| crystal | space group | functional | remark | result |
|---|---|---|---|---|
| La5Bi4As | Immm | SevenNet-0 (machine-learned potential) | - | wavenumber of the lowest-lying optical phonon at the Brillouin zone centre (negative if imaginary) 28.10 cm-1 |
| CrAu3 | I4/mmm, tetragonal | SevenNet-l3i5 (machine-learned potential) | - | wavenumber of the lowest-lying optical phonon at the Brillouin zone centre (negative if imaginary) 10.61 cm-1 |
| V2MoSi2 | P4/mbm, tetragonal | HSE | - | wavenumber of the lowest-lying optical phonon at the Brillouin zone centre (negative if imaginary) 133.5 cm-1 |
| Sr2Zn3Al5 | P-4m2, tetragonal | GGA-PBEsol | - | wavenumber of the lowest-lying optical phonon at the Brillouin zone centre (negative if imaginary) 70.08 cm-1 |
| RuRe3 | P21/m | PET-OMat-S (machine-learned potential) | - | wavenumber of the lowest-lying optical phonon at the Brillouin zone centre (negative if imaginary) 80.84 cm-1 |
| RbLiSiF6 | P312 | PET-MAD-S 1.6 (machine-learned potential) | - | wavenumber of the lowest-lying optical phonon at the Brillouin zone centre (negative if imaginary) 71.78 cm-1 |
| Mg2Ta2O7 | Fd-3m, cubic | HSE | - | wavenumber of the lowest-lying optical phonon at the Brillouin zone centre (negative if imaginary) -133.5 cm-1 |
| wurtzite indium(III) antimonide | P63mc, hexagonal | WC | - | wavenumber of the lowest-lying optical phonon at the Brillouin zone centre (negative if imaginary) 26.89 cm-1 |
| Cd3SSeTe | Imm2, orthorhombic | GGA-PBEsol | - | wavenumber of the lowest-lying optical phonon at the Brillouin zone centre (negative if imaginary) 32.24 cm-1 |
| Ag6SbPS6 | R3, rhombohedral | PET-OMAD-S (machine-learned potential) | - | wavenumber of the lowest-lying optical phonon at the Brillouin zone centre (negative if imaginary) 19.40 cm-1 |
| HfOs4Zn2Ge | P4/mmm, tetragonal | GGA-PBEsol | - | wavenumber of the lowest-lying optical phonon at the Brillouin zone centre (negative if imaginary) 66.11 cm-1 |
| HfNb3Co8Al4 | Pm-3m, cubic | MACE-MPA-0 (machine-learned potential) | - | wavenumber of the lowest-lying optical phonon at the Brillouin zone centre (negative if imaginary) 94.26 cm-1 |
| cubic hafnia | - | r²SCAN | - | wavenumber of the lowest-lying optical phonon at the Brillouin zone centre (negative if imaginary) 244.7 cm-1 |
| In4GaPSb4 | R3m | GGA-PBEsol | - | wavenumber of the lowest-lying optical phonon at the Brillouin zone centre (negative if imaginary) 25.65 cm-1 |
| InAl4Sb4As | I-4 | PET-OMAD-S+D3(BJ) (machine-learned potential) | - | wavenumber of the lowest-lying optical phonon at the Brillouin zone centre (negative if imaginary) 61.03 cm-1 |
| In7GaAs5Sb3 | R3m, rhombohedral | GGA-PBEsol | - | wavenumber of the lowest-lying optical phonon at the Brillouin zone centre (negative if imaginary) 20.09 cm-1 |
| Rh5Zn4Al | P4/mmm, tetragonal | PET-OMAD-S (machine-learned potential) | - | wavenumber of the lowest-lying optical phonon at the Brillouin zone centre (negative if imaginary) 70.72 cm-1 |
| Pb5ZnSe5Te | P3 | PET-OMat-S (machine-learned potential) | - | wavenumber of the lowest-lying optical phonon at the Brillouin zone centre (negative if imaginary) 31.74 cm-1 |
| TaNbAsO7F | Amm2, orthorhombic | SevenNet-l3i5 (machine-learned potential) | - | wavenumber of the lowest-lying optical phonon at the Brillouin zone centre (negative if imaginary) -26.09 cm-1 |
| Na2ScSbS4 | P2/m, monoclinic | GGA-PBEsol | - | wavenumber of the lowest-lying optical phonon at the Brillouin zone centre (negative if imaginary) 81.19 cm-1; orientationally averaged electronic relative permittivity ε_r,∞ 8.041; isotropically averaged refractive index n(λ → ∞) 2.836 |
| CdMnTe2 | R3m, rhombohedral | DFT-LDA | not the ground state | wavenumber of the lowest-lying optical phonon at the Brillouin zone centre (negative if imaginary) 30.67 cm-1 |
| Hf5C4N | R-3m, rhombohedral | PET-OMat-S (machine-learned potential) | - | wavenumber of the lowest-lying optical phonon at the Brillouin zone centre (negative if imaginary) 73.36 cm-1 |
| Sn6Ge3Si5 | R3m | PET-OMAD-S (machine-learned potential) | - | wavenumber of the lowest-lying optical phonon at the Brillouin zone centre (negative if imaginary) 26.88 cm-1 |
| Y3ZrO | Pm-3m, cubic | SevenNet-l3i5 (machine-learned potential) | - | wavenumber of the lowest-lying optical phonon at the Brillouin zone centre (negative if imaginary) 110.8 cm-1 |
| Bi5As4S | Immm, orthorhombic | PET-OMat-S (machine-learned potential) | - | wavenumber of the lowest-lying optical phonon at the Brillouin zone centre (negative if imaginary) -101.2 cm-1 |
| BaZrGeO5 | C2/c | rigid-ion Morse (force field) | - | wavenumber of the lowest-lying optical phonon at the Brillouin zone centre (negative if imaginary) 33.63 cm-1 |
| Rb2InH5 | P4/mmm, tetragonal | r²SCAN | - | wavenumber of the lowest-lying optical phonon at the Brillouin zone centre (negative if imaginary) 54.50 cm-1 |
| SrZn2Te3 | P-3m1, trigonal | PET-OMat-S (machine-learned potential) | - | wavenumber of the lowest-lying optical phonon at the Brillouin zone centre (negative if imaginary) -80.99 cm-1 |
| Na3CaYSe4 | P-43m, cubic | PET-OMat-S (machine-learned potential) | - | wavenumber of the lowest-lying optical phonon at the Brillouin zone centre (negative if imaginary) 43.16 cm-1 |
| BaSrScFeO6 | F-43m, cubic | HSE | not the ground state | wavenumber of the lowest-lying optical phonon at the Brillouin zone centre (negative if imaginary) 107.1 cm-1 |
| La2Ni4GaSi3 | P-4m2, tetragonal | MACE-MPA-0 (machine-learned potential) | - | wavenumber of the lowest-lying optical phonon at the Brillouin zone centre (negative if imaginary) 80.56 cm-1 |
| Sc4CoCu2Ga | R-3m, rhombohedral | PET-OMat-S (machine-learned potential) | - | wavenumber of the lowest-lying optical phonon at the Brillouin zone centre (negative if imaginary) 84.94 cm-1 |